Simulation summary

BiZn2SbO6 (space group R3); r²SCAN shifted to the HSE06 gap; direct absorption edge (α = 1 μm⁻¹) 3.95 eV; calculated onset–gap separation (E$_{onset}$ − E$_{gap}$) 0.40 eV; direct absorption edge (α = 10 μm⁻¹) 4.41 eV; direct optical absorption coefficient α at λ = 589 nm 0.00 per μm; ideal solar cell efficiency for a 0.5 μm thick absorber with direct absorption only 0.0 %
Ce1 O6 Rb2 Sb2 (space group C2/m); r²SCAN+rVV10 shifted to the HSE06 gap; direct absorption edge (α = 1 μm⁻¹) 3.54 eV; calculated onset–gap separation (E$_{onset}$ − E$_{gap}$) 0.24 eV; direct absorption edge (α = 10 μm⁻¹) 3.67 eV; direct optical absorption coefficient α at λ = 589 nm 0.00 per μm; ideal solar cell efficiency for a 0.5 μm thick absorber with direct absorption only 1.1 %
CdBr (space group C2/m); r²SCAN+rVV10 shifted to the HSE06 gap; direct absorption edge (α = 1 μm⁻¹) 3.05 eV; calculated onset–gap separation (E$_{onset}$ − E$_{gap}$) 0.13 eV; direct absorption edge (α = 10 μm⁻¹) 3.32 eV; direct optical absorption coefficient α at λ = 589 nm 0.00 per μm; ideal solar cell efficiency for a 0.5 μm thick absorber with direct absorption only 3.8 %
I4 O12 Ti1 (space group P$\bar{1}$); r²SCAN shifted to the HSE06 gap; direct absorption edge (α = 1 μm⁻¹) 4.07 eV; calculated onset–gap separation (E$_{onset}$ − E$_{gap}$) 0.28 eV; direct absorption edge (α = 10 μm⁻¹) 4.19 eV; direct optical absorption coefficient α at λ = 589 nm 0.00 per μm; ideal solar cell efficiency for a 0.5 μm thick absorber with direct absorption only 0.0 %
Y3BiO7 (space group P-1); r²SCAN shifted to the HSE06 gap; direct absorption edge (α = 1 μm⁻¹) 3.27 eV; calculated onset–gap separation (E$_{onset}$ − E$_{gap}$) 0.22 eV; direct absorption edge (α = 10 μm⁻¹) 3.64 eV; direct optical absorption coefficient α at λ = 589 nm 0.00 per μm; ideal solar cell efficiency for a 0.5 μm thick absorber with direct absorption only 2.3 %
Ag3 O8 P2 Sc1 (space group C2/m); r²SCAN shifted to the HSE06 gap; direct absorption edge (α = 1 μm⁻¹) 4.05 eV; calculated onset–gap separation (E$_{onset}$ − E$_{gap}$) 0.73 eV; direct absorption edge (α = 10 μm⁻¹) 5.25 eV; direct optical absorption coefficient α at λ = 589 nm 0.00 per μm; ideal solar cell efficiency for a 0.5 μm thick absorber with direct absorption only 0.3 %
C17H22O5S (space group P1); r²SCAN+rVV10 shifted to the HSE06 gap; direct absorption edge (α = 1 μm⁻¹) 4.57 eV; calculated onset–gap separation (E$_{onset}$ − E$_{gap}$) 0.01 eV; direct absorption edge (α = 10 μm⁻¹) 4.84 eV; direct optical absorption coefficient α at λ = 589 nm 0.00 per μm; ideal solar cell efficiency for a 0.5 μm thick absorber with direct absorption only 0.0 %
Cl8 H2 Rb1 Ta1 (space group P$\bar{1}$); r²SCAN+rVV10 shifted to the HSE06 gap; direct absorption edge (α = 1 μm⁻¹) 4.15 eV; calculated onset–gap separation (E$_{onset}$ − E$_{gap}$) 0.10 eV; direct absorption edge (α = 10 μm⁻¹) 4.28 eV; direct optical absorption coefficient α at λ = 589 nm 0.00 per μm; ideal solar cell efficiency for a 0.5 μm thick absorber with direct absorption only 0.0 %
Br8 Hg1 Na3 Tl3 (space group R$\bar{3}$m); r²SCAN+rVV10 shifted to the HSE06 gap; direct absorption edge (α = 1 μm⁻¹) 3.39 eV; calculated onset–gap separation (E$_{onset}$ − E$_{gap}$) 0.70 eV; direct absorption edge (α = 10 μm⁻¹) 4.59 eV; direct optical absorption coefficient α at λ = 589 nm 0.00 per μm; ideal solar cell efficiency for a 0.5 μm thick absorber with direct absorption only 2.3 %
Hf2 K3 Na1 Se6 (space group C2/m); r²SCAN+rVV10 shifted to the HSE06 gap; direct absorption edge (α = 1 μm⁻¹) 3.01 eV; calculated onset–gap separation (E$_{onset}$ − E$_{gap}$) 0.42 eV; direct absorption edge (α = 10 μm⁻¹) 3.08 eV; direct optical absorption coefficient α at λ = 589 nm 0.00 per μm; ideal solar cell efficiency for a 0.5 μm thick absorber with direct absorption only 4.0 %
Na2CuMnF8 (space group C2/m); r²SCAN+U shifted to the HSE06 gap; direct absorption edge (α = 1 μm⁻¹) 4.40 eV; calculated onset–gap separation (E$_{onset}$ − E$_{gap}$) 0.10 eV; direct absorption edge (α = 10 μm⁻¹) 4.46 eV; direct optical absorption coefficient α at λ = 589 nm 0.00 per μm; ideal solar cell efficiency for a 0.5 μm thick absorber with direct absorption only 0.0 %
Cl6 Na2 Np1 (space group P4$_{2}$/mnm); r²SCAN+rVV10 shifted to the HSE06 gap; direct absorption edge (α = 1 μm⁻¹) 4.59 eV; calculated onset–gap separation (E$_{onset}$ − E$_{gap}$) 0.99 eV; direct absorption edge (α = 10 μm⁻¹) 4.82 eV; direct optical absorption coefficient α at λ = 589 nm 0.00 per μm; ideal solar cell efficiency for a 0.5 μm thick absorber with direct absorption only 0.2 %